crystal & symmetry & case & method & remark & result \\
\hline
ordered SnS$_{0.4}$Se$_{0.6}$ & R$\bar{3}$m, No. 166 & -3% [100] uniaxial strain & r²SCAN & - & strain energy E$_s$ 4.743 meV atom⁻¹; uniaxial stress (tension positive) -1.828 GPa \\
Al$_5$Co$_4$Ni & P4/m, No. 83 & -3.6% biaxial strain in (001), no Poisson relaxation & GGA-PBEsol & doubtful & strain energy E$_s$ 42.08 meV atom⁻¹; average in-plane stress (σ$_{xx}$ + σ$_{yy}$)/2 (tensile > 0) -17.59 GPa \\
GeO$_6$Si$_2$ & C222, No. 21 & (001) in-plane biaxial strain of -1.5% & rigid-ion Morse (force field) & - & strain energy E$_s$ 2.771 meV atom⁻¹; average in-plane stress (σ$_{xx}$ + σ$_{yy}$)/2 (tensile > 0) -2.003 GPa \\
ordered Hf$_{0.5}$Zr$_{0.5}$S$_{1.5}$Se$_{0.5}$ & P3m1, No. 156 & (0001) in-plane biaxial strain of +2.4% & MACE-MPA-0+D3(BJ) (machine-learned potential) & - & strain energy E$_s$ 12.10 meV atom⁻¹; average in-plane stress (σ$_{xx}$ + σ$_{yy}$)/2 (tensile > 0) 3.402 GPa \\
Zn3In2S6 & P3m1 & +2.25% uniaxial strain along [1-100] & PET-OMat-S+D3(BJ) (machine-learned potential) & - & strain energy E$_s$ 2.474 meV atom⁻¹; uniaxial stress (tension positive) 1.621 GPa \\
ordered Cd$_{0.5}$Zn$_{0.5}$S$_{0.5}$Se$_{0.5}$ & P3m1, No. 156 & (0001) in-plane biaxial strain of +1% & LDA & - & strain energy E$_s$ 1.499 meV atom⁻¹; average in-plane stress (σ$_{xx}$ + σ$_{yy}$)/2 (tensile > 0) 1.168 GPa \\
Ta2NbN3 & Cm & +2% biaxial strain in the (001) plane & GGA-PBEsol & - & strain energy E$_s$ 18.62 meV atom⁻¹; average in-plane stress (σ$_{xx}$ + σ$_{yy}$)/2 (tensile > 0) 13.70 GPa \\
CrGe$_3$La & P6$_3$/mmc, No. 194 & -3% biaxial strain in (0001), no Poisson relaxation & CHGNet 0.3.0 (machine-learned potential) & - & strain energy E$_s$ 18.80 meV atom⁻¹; average in-plane stress (σ$_{xx}$ + σ$_{yy}$)/2 (tensile > 0) -5.874 GPa \\
Mg$_2$O$_3$Zn & I4/mmm, No. 139 & +1.6% strain along [100], no Poisson relaxation & SevenNet-0 (machine-learned potential) & - & strain energy E$_s$ 2.065 meV atom⁻¹; uniaxial stress (tension positive) 4.188 GPa \\
CoNiPt$_2$ & Cmmm, No. 65 & (010) in-plane biaxial strain of +2% & PET-OMat-S (machine-learned potential) & - & strain energy E$_s$ 8.665 meV atom⁻¹; average in-plane stress (σ$_{xx}$ + σ$_{yy}$)/2 (tensile > 0) 4.926 GPa \\
Pd$_3$Si$_3$TaTi$_2$ & Amm2, No. 38 & strained +3% in shear between [010] and [100] & MACE-MPA-0 (machine-learned potential) & - & strain energy E$_s$ 4.892 meV atom⁻¹; τ 3.502 GPa \\
SiCO4 & P2 & +4.5% biaxial strain in the (001) plane & SevenNet-0 (machine-learned potential) & - & strain energy E$_s$ 21.14 meV atom⁻¹; average in-plane stress (σ$_{xx}$ + σ$_{yy}$)/2 (tensile > 0) 7.294 GPa \\